Calculated properties

Calculations on Mg on the Sn site (Mg_Sn) in tetragonal BaAg₂GaSn in #129 (12.5% Mg) with r²SCAN+SOC yield an electronic density of states near the Fermi level (within about 0.4 eV) of 0.469 states/eV per atom.
With SevenNet-l3i5 (machine-learned potential), we obtain for the neutral Cd vacancy (V_Cd) (site 4 of 5) in trigonal Cd₅ZnS₄Te₂ in #156 (36-atom cell, from the pure elements) a formation energy of 0.96 eV.
With DFT (PBEsol), we obtain for the (101̄0) surface of trigonal WMoC in #164 (5.3 Å film) an E_vac − E_F of 3.88 eV.
With PBEsol+DMFT, we obtain for a two-dimensional crystal of monoclinic Ti₂VSe₆ in #12 (2 layers) a largest lasting magnetic moment of any d shell in the paramagnetic regime of 1.086 μB, a largest instantaneous d-electron local moment of 2.031 μB and an effective mass enhancement of 1.789.
Calculations on Ru substituting for Ta (site 2 of 2) in Ta3N5 in Cmcm (1 in 18) with vdW-DF2 yield a total spin magnetic moment of the cell of 2.995 μB and a highest spin moment of any atom of 1.708 μB.
Calculations on Bi2Sb2SeTe5 in P2/m with PET-OMat-S+D3(BJ) (machine-learned potential) yield a VRH shear modulus G of 17.22 GPa, a polycrystalline Young's modulus (Hill) of 45.07 GPa, a maximum zone-centre phonon frequency ω_max of the modelled cell of 160.3 cm^-1, an excess enthalpy over a mechanical mixture of P2/m Sb₄SeTe₅ and P2/m Bi₄SeTe₅ of 1.871 meV atom⁻¹ and a Poisson's ratio ν_H in the Hill approximation of 0.309.
Calculations on monoclinic Zr₃FeCu in #12 with EAM (force field) (remark: doubtful: it relaxed to a cell whose proportions differ from the given one's by over 8%) yield a volume per atom of 17.7 A^3/atom.
Calculations on the (0 0 1) surface of monoclinic Au₂Ag₈In in #12 (12.5 Å film) with DFT (r2SCAN) yield an E_vac − E_F of 4.20 eV.